Simulation summary

Formula, Space group, System, Theory, Largest displacement of a host atom [Å]
Cu6CrO8, No. 225, "neutral fluorine in an interstitial position, simulation box of 30 atoms", PBEsol, 0.100
ordered In0.6Ga0.4N, No. 8, "neutral native nitrogen interstitial, simulation box of 30 atoms", PBEsol, 0.645
ordered AlAs0.25Sb0.75, No. 121, "neutral native arsenic interstitial, simulation box of 32 atoms", r2SCAN, 1.063
K2PdS2, No. 36, "neutral native palladium interstitial, simulation box of 30 atoms", HSE06, 0.264
Sr2LuBiO6, No. 12, "neutral native strontium interstitial, simulation box of 30 atoms", r2SCAN, 1.233
Ga5P4Sb, Cm, "neutral Ga interstitial, 30-atom cell", r2SCAN, 0.193
BaSrGa2Al2, No. 99, "neutral hydrogen in an interstitial position, simulation box of 24 atoms", r2SCAN, 0.186
CdCrF6, No. 148, "neutral hydrogen in an interstitial position, simulation box of 32 atoms", r2SCAN, 0.369